According to transition-state theory on r2SCAN+rVV10, the reaction Ru(EtCp)2 → C14H17Ru* + H* (by C-H scission; Ru(EtCp)2 = bis(ethylcyclopentadienyl)ruthenium) at a full inhibitor layer of iodoethane (bound by EtI → C2H4* + I* + ½ H2; 2.5 per nm²) on bare Ru(0001) (1.57 nm² cell, gas at 10 Pa) (remark: not checked against measurements; the inhibitors move aside, over an unknown barrier; with estimated vibrations) has an Arrhenius E_a of the reaction from the adsorbed state at 250 °C of 0.99 eV, a log10 of the forward prefactor in s⁻¹ at 250 °C, with the adsorbed state as the initial state of 12.8, a log k (base 10, k in s⁻¹) for the surface reaction from the adsorbed state at 250 °C of 3.3, a decadic logarithm of the reverse reaction rate constant, k in s⁻¹, at 250 °C of 9.1 and a log10 γ (γ = reaction probability per collision) at 250 °C of -6.6.
According to LDA, zinc blende Zn0.67Mg0.33O with Y on 4.17% of the cation sites and compensating vacancies on 2.08% of the cation sites (stress-free, one quasi-random Zn29Mg16Y2O48 cell) (remark: not checked against measurements) has an a of 4.516 angstrom.
At the HSE06 level, Si on Ga's site next to a vacancy of O in InGaZnO4 (P2/m) (with its cations ordered, in its lowest form at each charge) (remark: the pair may not be bound; its two charges lie on unlike sites or axes; not checked against measurements) shows a (+/3+) defect level above the top of the valence band of 2.29 eV.
According to ωB97X-D3(BJ), gaseous Y(NH2)2⁻ (singlet, anion of: diamidoyttrium) has a Hirshfeld charge on Y of -0.24 e and a net Hirshfeld charge per NH₂ group of -0.38 e.